r²SCAN+rVV10 gives a surface Rh atom (bonded to 9 Rh, and to W of the adsorbate; level with the adsorbate-free surface's top heavy atom) beside reacted W(CO)6 (split into C4O4W (on Rh) and 2 × CO (on Rh)) on clean Rh(111) surface (coverage 1.01 per nm²) (remark: other products may be lower) a shortest Rh–Rh bond of 2.60 Å, a maximum Rh–Rh bond length of 2.83 Å and a Rh–W bond length to the adsorbate of 2.45 Å.
transition-state theory on CCSD(T)//PBE0-D3(BJ) gives the gas-phase reaction TeH(OtBu) → Te + tBuOH (remark: not checked against measurements; the products need a change of spin) a log10 k_uni (s⁻¹) in the high-pressure limit at 200 °C of -4.2, a log10 k_uni (s⁻¹) in the high-pressure limit at 300 °C of -1.2 and a log10 k_uni (s⁻¹) in the high-pressure limit at 400 °C of 1.0.
optB88-vdW//r²SCAN+rVV10 gives the reaction Ru(cymene)(chd) → Ru(cymene)* + chd* (Ru(cymene)(chd) = (1,3-cyclohexadiene)(p-cymene)ruthenium) at a full inhibitor layer of (dimethylamino)trimethylsilane (bound by SiMe3(NMe2) → SiC5H14N* + ½ H2; 1.9 per nm²), less one molecule per cell, on bare Ru(0001) (1.57 nm² cell) (remark: not checked against measurements) a ΔE, separated reactants → adsorbed products of -1.64 eV.
LAK on r²SCAN geometries gives a Ga atom (neighbours O at 1.86, 1.87, 1.96 and 2.08 Å; H at 1.70 Å; nearest metal In at 3.08 Å; 1.7 Å from the defect) at an O vacancy holding two H (charge +1; as two H on metals; the missing O was bonded to 1 In, 1 Ga and 1 Zn; nearest metals Zn at 1.7 Å, Ga at 2.0 Å, In at 2.3 Å, Ga at 2.8 Å and Zn at 3.6 Å) in amorphous In-Ga-Zn oxide (In:Ga:Zn = 2:1:1) (remark: a learned potential made the glass; the structure isn't a minimum in HSE06; the isotropic part lacks core polarization; this form is never the stable one in HSE06) an isotropic hyperfine coupling a_iso of gallium-69 of 185 MHz, a smallest-magnitude principal component of the ⁶⁹Ga HFC tensor of 161 MHz, an intermediate-magnitude principal value of the ⁶⁹Ga hyperfine tensor of 164 MHz and a largest-magnitude principal component of the gallium-69 hyperfine interaction of 231 MHz.
DLPNO-CCSD(T)/CBS//B3LYP-D4 plus ωB97M-V/SMD solvation gives the aqueous cleavage of the Ge-Si bond of GeH(OH)2-SiH3 (a cluster model of SiGe) by HF (3 further explicit waters, etchant at 1 mol/L, associative path) (remark: this method missed its lab check; in ωB97M-V/SMD it lies below a neighboring minimum, so is no barrier from that side) a free energy of TS1 with respect to the isolated reactants at 25 °C (Ge–F formation with 2 H transfers) of 64.6 kJ mol⁻¹ and a TS3 Gibbs energy vs. free reactants (2 H transfers, 25 °C) of 160.2 kJ mol⁻¹.
r²SCAN on r²SCAN+rVV10 geometries gives the reaction Si-O + NH3 → Si-NH2 + H-O of one molecule with one Si-O bond in x = 1.75 composition of a-SiOₓ modeled by Si40O70 (at one 1.63 Å bond picked for a low transition state, with the attacked Si bonded to 4 O, and the leaving O to 2 Si at an angle of 137° to the bond) (remark: barely checked against measurements; the glass is a bond-switching model; probably about 0.2 eV too low, to judge by coupled cluster on molecules) a saddle-point energy (isolated molecule + pristine glass taken as zero) of 0.61 eV and a reaction barrier measured from the molecule's most stable state beside the bond of 1.01 eV.
r²SCAN+rVV10//rev-vdW-DF2 gives the reaction CoH(PF2)* → Co(PF2)* + H* on Al/Co-terminated CoAl(110) (remark: this method puts whole depositions too far uphill; the energy of spin polarization is rev-vdW-DF2's; the slab's lower magnetic state isn't used) an energy of reaction with all species adsorbed separately of -0.11 eV.
optB88-vdW//rev-vdW-DF2 gives Co(CH3CH(CH2)NC(CH3)NCH(CH3)CH3)(iPr-amd) adsorbed on Co(0001) (iPr-amd: N,N'-diisopropylacetamidinate) (remark: the same calculation in rev-vdW-DF2 missed its lab check) a ΔEf [Co(s), CH4(g), NH3(g), H2(g) reference] of 11.80 eV.
CCSD(T)//PBE0-D3(BJ) gives the gas-phase reaction GaMe2(OiPr) + NH3 → GaMe2(NH2) + iPrOH (remark: not checked against measurements; the saddle lies below the separated products; the reactants first form a complex; the barrier from the reactants' complex may be much higher) a ΔH‡ (298 K), one step, relative to separated reactants of -17.3 kJ mol⁻¹.
HSE06+rVV10 on r²SCAN+rVV10 geometries predicts that one Na atom on free-standing graphene with a divacancy whose 4 rim atoms are replaced by N and O in turn (remark: the same calculation in r2SCAN+rVV10 missed its lab check) has a binding strength at the deepest site, measured from the isolated atom (positive if bound) of 2.63 eV, a transition-state energy for penetration relative to the free atom of -1.59 eV, an energy of the most strongly bound site measured from the adatom state on the pristine sheet of -1.83 eV and a relative energy of the pass-through transition state (zero: adatom on pristine sheet) of -0.79 eV.
ωB97M-V/SMD//B3LYP-D4 with 12 explicit outer waters predicts that [Hf(H3SiO4)(OH)5]2- in aqueous media (octahedral, singlet, ligand bound by 1 O, protonated at O ×3; ligand, in any protonation state: silicate) has a net intrinsic atomic orbital charge of the outer-sphere water molecules of -0.57 e.
rev-vdW-DF2//r²SCAN+rVV10 predicts that the reaction O-H* + HfCp(NMe2)3 → O-Hf(C5H5)(NMe2)2* + HNMe2 (first ligand exchange) on hydroxylated monoclinic HfO2(-111), with 2.3 terminal OH and 2.3 bridging OH per nm² (1.31 nm² cell) (remark: r2SCAN+rVV10 missed its lab check on barriers; a barrierless path may exist; a higher saddle may lie on the way; a lower path may exist; other bonds change too) has an Eb,rev referenced to the adsorbed products of 1.09 eV.